Ti2AsTe2 [R-3m] was studied in PBEsol with the coupling to phonons, where its γ equals 7.01 mJ/(mol K²).